Computed values

polar orthorhombic ZrO2 (No. 29) with 3.12% of the anions replaced by N and 1.56% of the O sites vacant to balance charge (sharing the in-plane lattice of the polar phase's (001) film at +2% biaxial strain, in the orientation where its own energy is lowest, Zr32O61N2 computational cell) was studied in r²SCAN+rVV10, where its effective CN of Zr equals 6.5, its average length of bonds to Zr equals 2.154 Å, its effective CN of O equals 3.3, its average length of bonds to O equals 2.154 Å, its effective CN of N equals 3.8 and its average length of bonds to N equals 2.148 Å.
antipolar orthorhombic (Pbca) ZrO2 with S on 1.56% of the anion sites (Zr32O63S periodic cell, no epitaxial constraint, relaxed lattice) was studied in r²SCAN+rVV10, where its effective CN of Zr equals 6.8, its average length of bonds to Zr equals 2.154 Å, its effective CN of O equals 3.4, its average length of bonds to O equals 2.150 Å, its effective CN of S equals 3.3 and its average length of bonds to S equals 2.458 Å.
(Mg, Zr)-codoped Al0.75Sc0.25N in the rocksalt structure (4.17% and 4.17% of cation sites, respectively) (zero pressure, one Al32Sc12Zr2Mg2N48 SQS) was studied in r²SCAN+rVV10, where its effective CN of Zr equals 5.9, its average length of bonds to Zr equals 2.152 Å, its effective CN of N equals 5.8 and its average length of bonds to N equals 2.094 Å.
Within r²SCAN+rVV10, perovskite SrZrO3 with 1 Zr replaced by Nb and 1 O by N in a supercell of 8 formula units (lowest-energy config. found, stress σ = 0, s.g. P1) (remark: not checked against measurements) is found to have an effective coordination number (ECN) of zirconium of 6, a maximum displacement of zirconium atoms from their ideal sites of 0.06 Å, a mean Nb–X distance (X = bonded atom) of 2.006 Å, a smallest nearest-neighbor distance around Nb of 1.847 Å, an effective coordination number (ECN) of niobium of 5.4 and a maximum displacement of niobium atoms from their ideal sites of 0.16 Å.